Calculations on FeCuIr4Se8 (F-43m, no. 216) (under uniaxial strain of +0.5% in the [001] direction) with PET-OMat-S (machine-learned potential) (remark: not the ground state) yield a strain energy of 0.119 meV/atom and a uniaxial normal stress (compression negative) of 0.387 GPa.
With MACE-MPA-0+D3(BJ) (machine-learned potential), we obtain for Cs2PbSnBr6 (Fm-3m, no. 225) (under uniaxial strain of +0.8% in the [001] direction) a strain energy of 0.357 meV/atom and a uniaxial normal stress (compression negative) of 0.346 GPa.